When the aqueous [Fe(SO3)(H2O)5]⁺ ion (octahedral, sextet, ligand bound by 1 O; ligand, in any protonation state: sulfite) is calculated with B3LYP-D4/C-PCM with 12 explicit outer waters, the average distance between Fe and the ligand's coordinating O is 1.942 angstrom, the mean Fe–O(water) bond distance is 2.063 angstrom, the H-bond count with outer waters (solute as donor) is 8 and the H-bond count with outer waters (solute as acceptor) is 4.